Simulation summary

## IGZO in P2/m, no. 10, Sn_Ga-v_O pair, Ga and Zn ordered in rows, charge +1, on the O site with 2 Ga at 1.88 to 2.15 Å and 2 Zn at 1.97 Å, atom: O with 1 Ga at 1.86 Å, 2 Zn at 2.01 to 2.02 Å and 1 Sn at 2.25 Å, 2.3 Å from the defect
HSE06 ΔSCF on r2SCAN geometries results
remark: such values missed their lab check
core-level O 1s binding-energy shift (relative to the same site in the perfect crystal): 0.58 eV
core-level O 1s binding-energy shift (relative to the mean over O's sites in the perfect crystal): 0.65 eV